First-principles data

crystal & space group & theory & result \\
\hline
Ag₂GeF₈ & No. 12 & r2SCAN+rVV10 & gap slope with pressure -21.2 meV/GPa; calculated gap slope with log volume 1.04 eV; calculated least direct gap slope with log volume 1.09 eV; log moment slope with log volume 0.07; hydrostatic bulk modulus 49.1 GPa \\
Li₄FeSbPo₂O₁₂ & No. 1 & r2SCAN shifted to the HSE06 gap & refractive index at 589 nm (at 29° from a) 3.18; refractive index at 589 nm (at 26° from c) 3.19; refractive index at 589 nm (at 32° from b) 3.71 \\
Sr₁₈Co₁₂O₃₅ & No. 1 & r2SCAN+U & mean Bader basin volume (Sr) 16.4 Å³; mean Bader basin volume (Co) 9.6 Å³; mean Bader basin volume (O) 14.1 Å³ \\
Pd₃Au₁₂Zn & No. 123 & r2SCAN meta-GGA & states at the Fermi level 0.33 per eV per atom \\
Pd2RhTe6 & C2/m & r2SCAN+rVV10 & plasma frequency 2.72 eV; rms Fermi velocity 4.83 ×10⁵ m/s; resistivity times mean free path 35.9 ×10⁻¹⁶ Ω m²; lowest plasma frequency 1.70 eV; highest plasma frequency 3.17 eV; resistivity times mean free path along best axis 28.1 ×10⁻¹⁶ Ω m² \\
C₁₅H₂₁N₂P & No. 2 & r2SCAN+rVV10 & electrons per atom (filled shells, C 2p) 3.0; band centre from the valence band top (filled shells, C 2p) -5.12 eV; electrons per atom (filled shells, H 1s) 0.6; band centre from the valence band top (filled shells, H 1s) -6.05 eV; electrons per atom (filled shells, P 3p) 1.8; band centre from the valence band top (filled shells, P 3p) -5.64 eV \\
Rb₃AuH₆ & No. 139 & r2SCAN shifted to the HSE06 gap & refractive index at long wavelengths 1.74; electronic permittivity 3.02; refractive index at 589 nm 1.80; birefringence at long wavelengths 0.032; birefringence at 589 nm 0.007; onset of direct absorption at 1 per μm 3.78 eV \\
CaAu₄In & No. 63 & r2SCAN meta-GGA & field gradient Vzz (Ca) 1.11 ×10²¹ V/m²; field gradient's asymmetry (Ca) 0.37; quadrupole coupling size (Ca) 1.09 MHz; highest NQR line (Ca) 0.231 MHz; field gradient Vzz (In) -9.34 ×10²¹ V/m²; field gradient's asymmetry (In) 0.94 \\